Q: What does r2SCAN on HSE06 geometries give for the Sn_Ga–Mn_Ga complex in gallium mononitride (charge 0, spin 5/2, about C1 symmetry, nucleus: Mn with 4 N at 2.05 to 2.09 Å, part of the defect and with the most spin) (remark: transition-metal guests' couplings missed their lab check; the orbital term is left out, and may be large)?
A: The isotropic ⁵⁵Mn hyperfine coupling a is -72.8 MHz and the axial ⁵⁵Mn hyperfine coupling b (A∥ = a + 2b) is -0.67 MHz.